Simulation summary

## tetragonal Li8N2Se (space group I4_1md, No. 109)
DFT-r2SCAN results
electronic contribution to the dielectric constant: 4.97
ionic dielectric constant: 13.6
refr. index: 2.23
optical birefringence: 0.007
below-bandgap Fresnel reflectance: 0.145
optical polarizability: 16.6 Å³ per formula unit